Computed values

compound & space group & theory & result \\
\hline
thulium nickel silicide (Tm₂Ni₃Si₅) & Ibam, no. 72 & r²SCAN & Tm 5d PDOS per atom integrated over occupied states 2.5; barycentre of the filled part of the Tm 5d band referenced to the Fermi energy -3.51 eV; Ni 3d PDOS per atom integrated over occupied states 8.9; barycentre of the filled part of the Ni 3d band referenced to the Fermi energy -2.96 eV; Si 3p PDOS per atom integrated over occupied states 2.9; barycentre of the filled part of the Si 3p band referenced to the Fermi energy -4.46 eV \\
AcCoGeH & P4/nmm, no. 129 & r²SCAN & N(EF) with SOC 0.40 per eV per atom \\
intermetallic Mg₄Ni₂GaAl & P6̄m2, no. 187 & r²SCAN & 11 component of the elastic stiffness tensor in Voigt notation 151 GPa; 12 component of the elastic stiffness tensor in Voigt notation 70.6 GPa; 13 component of the elastic stiffness tensor in Voigt notation 41.6 GPa; 33 component of the elastic stiffness tensor in Voigt notation 100 GPa; 44 component of the elastic stiffness tensor in Voigt notation 58.1 GPa \\
Pu₂H₃Se & P6₃/mmc, no. 194 & r²SCAN & N(EF) with SOC 0.74 per eV per atom \\
CoTcO₄Br & P1̄, no. 2 & r2SCAN+U+rVV10 shifted to the HSE06 gap & n(589 nm) at 18° from the a axis 2.43; n(589 nm) at 37° from c 2.61; refractive index at 589 nm nearly normal to the ac plane 2.65 \\
LaZn3 & R-3m & r²SCAN & average volume per atom 19 A^3/atom \\
MgNi₂SbO₆ & R3, no. 146 & r2SCAN+U & ωp 1.61 eV; rms Fermi velocity ⟨v_F²⟩^(1/2) 2.25 ×10⁵ m/s; resistivity–mean free path product (ρλ) 45.8 ×10⁻¹⁶ Ω m²; lowest plasma frequency ωp 1.48 eV; maximum plasma frequency 1.84 eV; resistivity scaling figure of merit ρλ for the best axis 37.4 ×10⁻¹⁶ Ω m² \\
Ba2Ir3O9 & I23 & r²SCAN & maximum spin moment within an atomic sphere 0.33 Bohr magnetons \\
ZnPt(CN)4 & P42/mcm & r2SCAN+SOC & valence-band spin splitting Δv 0.00 meV; VB spin-splitting coefficient α 0.00 eV Å; conduction band spin-splitting energy 0.00 meV; SOC-induced spin-splitting parameter α (conduction band) 0.00 eV Å \\
yttrium palladium telluride (Y₆PdTe₅) & C2/m, no. 12 & r2SCAN+rVV10 & σ_abs/V for a small spherical nanoparticle in water at λ = 400–700 nm 15 μm²/μm³; σ_abs/V for a small spherical nanoparticle in water at λ = 700–1350 nm 12 μm²/μm³ \\
Ra(OH)₂·H₂O & Pmc2₁, no. 26 & r2SCAN+rVV10 & Vzz at the Ra nucleus 24.9 ×10²¹ V/m²; electric field gradient asymmetry η at the radium nucleus 0.50 \\
titanium palladium arsenide (TiPdAs) & P6̄2m, no. 189 & r²SCAN & logarithmic volume derivative of the magnetic moment 1.49; hydrostatic bulk modulus 150 GPa \\